First-principles data

Calculations on the bond scission of adsorbed SiHI that gives SiH* and I* on copper (111) with harmonic transition-state theory on r2SCAN+rVV10//rev-vdW-DF2 (remark: the same calculation in rev-vdW-DF2 missed its lab check on barriers) yield a log10 of the rate constant of the forward reaction in s⁻¹ at 200 °C of 12.3, a log10 of the rate constant of the forward reaction in s⁻¹ at 300 °C of 12.2, a log10 of the rate constant of the forward reaction in s⁻¹ at 400 °C of 12.2 and a common logarithm of the rate constant of the back reaction in s⁻¹ per site, at 300 °C and unit coverages of 7.1.